Formula	System	Theory	Remark	Log10 of the reaction probability per collision from the gas (300 °C, if the layer doesn't block it)
the reaction Ru(Me-amd)2(CO)2* → Ru(CH3NC(CH3)NCH2)(Me-amd)(CO)2* + H* on Ru(0001) precovered with 1.9 Me-amd per nm²	1.59 nm² cell, Me-amd: N,N'-dimethylacetamidinate	harmonic transition-state theory on RPBE//rev-vdW-DF2	may be too fast, as any rise to the separated fragments isn't counted	-32.9